Computed values

crystal	space group	system	functional	remark	semilocal IP [eV]	semilocal EA [eV]
(110)-oriented silicon diselenide surface	I-42d	atoms: as cut	r2SCAN+rVV10	-	6.36	3.62
(110)-oriented Zn3BeS4 surface	I-42m	-	r2SCAN+rVV10	-	6.43	3.06
(110)-oriented HgBeTe2 surface	I-42d	against: CdTe	r2SCAN+rVV10	-	5.19	3.80
BaSn2Cl6	P21/c	(101) surface	r2SCAN+rVV10	-	6.56	2.76
(010)-oriented Sr2Ga2O5 surface	Ima2	-	r2SCAN+rVV10	-	6.32	3.93
(010)-oriented Zn2GaO2N surface	Cmc21	-	r2SCAN	-	6.03	4.62
(010)-oriented BeGeN2 surface	Pna21	atoms: as cut	r2SCAN+rVV10	-	6.02	1.88
thortveitite-type Sc2Ge2O7	C2/m	(110) surface	r2SCAN	-	8.00	2.93
(101)-oriented Cd2Sn2As3P surface	C2	-	r2SCAN+rVV10	-	5.06	4.74
(100)-oriented Ca2AlNbO6 surface	Fm-3m	-	r2SCAN+rVV10	from the mean of two faces 0.7 eV apart; about 1.6 eV more on a face of like energy; the crystal distorts in a learned potential	5.50	2.00
(010)-oriented BiCdS2Cl surface	Pnma	-	r2SCAN	-	6.07	3.73
(001)-oriented Na5TlF8 surface	Immm	-	r2SCAN+rVV10	-	7.63	3.56